Simulation summary

aqueous [Fe(C9H6NO)(H2O)4]²⁺, octahedral, sextet, ligand bound by 1 phenolic O and 1 ring N; ligand, in any protonation state: 8-hydroxyquinolinate
functional: B3LYP-D4/C-PCM with no outer waters
remark: a ligand is largely a radical, so the oxidation state is only formal
bond length from Fe to the ligand's phenolic O: 1.972 Å
bond length from Fe to the ligand's ring N: 2.146 Å
shortest bond length from Fe to water: 2.113 Å
longest bond length from Fe to water: 2.121 Å